Computed values

formula, symmetry, system, measured, theory, remark, result
F, I4/m, at 2 GPa, -, r2SCAN+D3(BJ), -, lowest q = 0 optical phonon frequency ν_opt (minus sign if imaginary) -92.53 cm-1
Cl4I2InNa3, P-1, -, -, DFT-HSE06, -, calculated Eg^dir 3.150 eV
Cd4S3Se, I4/mmm, -, -, MACE-MPA-0 (machine-learned potential), -, lowest q = 0 optical phonon frequency ν_opt (minus sign if imaginary) 44.97 cm-1
Al3AsNP, P3m1, +1% biaxial strain in the (11-20) plane, -, DFT-PBEsol, -, energy difference ΔE with respect to the unstrained lattice 1.763 meV atom⁻¹; ⟨σ∥⟩ (tension positive) 1.518 GPa
delafossite silver aluminum oxide, R-3m, -, -, DFT-r2SCAN, -, calculated Eg^dir 3.342 eV
Al3Bi2Ga3P4, Pmm2, -, -, DFT-HSE06, -, calculated Eg^dir 0.870 eV
As2Ga6PSb3, P3m1, -, -, DFT-HSE06, doubtful: it includes the strain energy of another functional's geometry, enthalpy of formation -0.31 eV atom⁻¹
monoclinic gallia, -, -2.4% uniaxial strain along [100], "unstrained Ga2O3 (β, C2/m): smallest direct gap 4.9 eV (ARPES)", DFT-HSE06, -, calculated Eg^dir 4.214 eV
S2Te2TiW, P-6m2, "+2% uniaxial strain along [11-20], other dimensions held", -, optB88-vdW, -, highest spin magnetic moment among all atomic sites 0.153 Bohr magnetons
GeNi3Si2, P4mm, -, -, DFT-r2SCAN, -, density 6.699 g/cm^3; mean nearest-neighbour (NN) spacing 2.334 Å; unit cell dimension a 3.724 Å; unit cell dimension c 5.449 Å; mean bond length between the Ge site and its 13 nearest neighbours 2.767 Å
AsIn7N2P4, R3m, -, -, PET-OMat-S (machine-learned potential), without LO-TO splitting, highest optical phonon frequency at Γ 488 cm-1
CoNiRuW, Pmmm, -, -, DFT (LDA), -, total magnetic moment per atom 0.13 μB/atom